Computed values

We ran WC on Zr2CdC in P63/mmc and found that its calculated E_g is 0.00 eV.